Task: estimate the optB88-vdW result for a sheet of hexagonal MoPBr (P6₃mc) (1 layer) (remark: doubtful).
Answer: IP 6.2 eV

Q: What does DFT-PBEsol give for a Cd_In center in tetragonal AuAg₉In₂ (P4/mmm) (1 in 4) (remark: doubtful)?
A: The density of electronic states g(E) within roughly 0.4 eV on either side of the Fermi level is 0.266 states/eV per atom.

Task: estimate the DFT (LDA) result for hexagonal rubidium graphite (101̄0) (P6/mmm) (4.3 Å film).
Answer: vacuum work function 4.4 eV

Task: estimate the PBE+D3(BJ) result for hexagonal MoSSe (P6̄m2).
Answer: unit cell dimension a 3.209 Å and c lattice constant 12.39 Å

Q: What does rev-vdW-DF2 give for a sheet of orthorhombic boron nitride (Fmm2) (1 layer)?
A: The IP is 6.0 eV.

Q: What does HSE06@PBE give for a P_O center (3-fold site) in monoclinic hafnium oxide (1 in 16)?
A: The theoretical widest gap in the density of states around E_F is 1.931 eV, the theoretical electronic gap between occupied and empty levels is 1.786 eV, the total magnetization of the cell is 1 Bohr magnetons and the maximum spin magnetic moment on a single atom is 0.262 Bohr magnetons.
Experiment gives undoped HfO2 (monoclinic, P21/c) a band gap of 5.7 eV.

Task: estimate the DFT-PBEsol result for a (001) film of AuSn4 (about 10 Å thick, with Bi for the outermost Sn).
Answer: mean nearest-neighbour distance 2.801 Å, geometric thickness (center to center of the outermost atoms) 8.582 Å and shortest interatomic distance between a substituted site and the remainder of the film 2.798 Å

Task: estimate the DFT-PBEsol result for a neutral Al vacancy (site 2 of 4) in Ti3Al5 (Pmmm) (32-atom cell).
Answer: average nearest-neighbor outward relaxation at the defect site -0.022 Å and max. displacement of host atoms 0.086 Å

Q: What does optB88-vdW give for monoclinic BaPbS₂O₆ (P2₁/m) (remark: doubtful: it includes the strain energy of another functional's geometry)?
A: The formation enthalpy is -2.0 eV/atom.

Task: estimate the DFT-PBE result for monoclinic ordered CoGe₀.₅Si₀.₅ (1 0 0) (P2₁) (4.5 Å film).
Answer: vacuum work function 4.5 eV

Q: What does PBE+D3(BJ) give for a neutral In-on-Sb antisite in In2PSb (P-4m2) (32-atom cell, from the pure elements) (remark: doubtful: it includes the strain energy of another functional's geometry)?
A: The defect formation enthalpy ΔH_f is 1.4 eV.

Task: estimate the rev-vdW-DF2 result for a neutral W-on-Se antisite (site 1 of 3) in W3MoSe6Te2 (P-6m2) (36-atom cell, from the pure elements).
Answer: defect formation enthalpy ΔH_f 5.6 eV

Task: estimate the DFT-PBEsol result for tetragonal PtNi₃Al₄ (1 1 0) (P4/mmm) (4.1 Å film).
Answer: density of electronic states g(E) within roughly 0.2 eV on either side of the Fermi level 0.672 states/eV per atom

Q: What does DFT-PBEsol give for a Br_S center (site 1 of 3) in orthorhombic Pb₄SnS₃Te₂ (Fmm2) (1 in 9)?
A: The theoretical electronic gap between occupied and empty levels is 0.000 eV.

Q: What does SevenNet-0 (machine-learned potential) give for rhombohedral MgCdZn₄O₆ (R3)?
A: The elastic modulus C44 is 32.96 GPa, the largest normal-mode wavenumber at the simulation cell's Brillouin-zone center is 535.2 1/cm and the ΔH_mix relative to MgZn₂O₃ (R3) and CdZn₂O₃ (R3) is -0.936 meV/atom.

Q: What does HSE06@PBE give for a sheet of monoclinic gallium telluride (C2/m) (2 layers)?
A: The IP is 5.1 eV.
Measurements on GaTe (C2/m) find an ionisation energy of 4.95 eV.